Simulation summary

zinc telluride (R3̄m, No. 166), 2D sheet, layer count 3
functional: PET-MAD-S 1.6+D3(BJ) (machine-learned potential)
cleavage energy: 0.32 J/m²

ZrSSe (P2/m), sheet, 1 layer
functional: rVV10
cleavage energy: 0.38 J/m²

niobium disulfide (R3̄m, No. 166), 2D sheet, layer count 2
functional: r2SCAN+D3(BJ)
cleavage energy: 0.45 J/m²

Sc2S3 (P-3m1), sheet, 2 layers
functional: HSE06+D3
cleavage energy: 0.23 J/m²

HfPt₂S₃Se₃ (Cm, No. 8), 2D sheet, layer count 3
functional: rVV10
cleavage energy: 0.47 J/m²

V₂S (P4/nmm, No. 129), 2D sheet, layer count 2
functional: r2SCAN+D3(BJ)
cleavage energy: 0.93 J/m²

AlSCl (P3m1, No. 156), 2D sheet, layer count 3
functional: vdW-DF-C09
cleavage energy: 0.48 J/m²

WSTe (Pm, No. 6), 2D sheet, layer count 2
functional: rVV10
cleavage energy: 0.48 J/m²

SnPtSSe₃ (Cm, No. 8), 2D sheet, 1-layer
functional: HSE06+D3
cleavage energy: 0.26 J/m²

CoPt₃Se₈ (R3̄m, No. 166), 2D sheet, layer count 2
functional: rVV10
cleavage energy: 0.53 J/m²

SnTiNb₂S₈ (Cm, No. 8), 2D sheet, layer count 2
functional: rVV10
cleavage energy: 0.46 J/m²

ordered GaTe₀.₅Se₀.₅ (Pnma, No. 62), 2D sheet, layer count 2
functional: PBEsol+D3
cleavage energy: 0.30 J/m²

Ge₆SnSe₈ (R3̄, No. 148), 2D sheet, 1-layer
functional: r2SCAN+rVV10
cleavage energy: 0.29 J/m²

Sn₃PtS₈ (R3̄m, No. 166), 2D sheet, layer count 2
functional: rev-vdW-DF2
cleavage energy: 0.28 J/m²

Ge2Te3 (P-31m), sheet, 2 layers
functional: r2SCAN+rVV10
cleavage energy: 0.34 J/m²

ordered MgBr₀.₅I₁.₅ (Pm, No. 6), 2D sheet, layer count 2
functional: r2SCAN+D3(BJ)
cleavage energy: 0.19 J/m²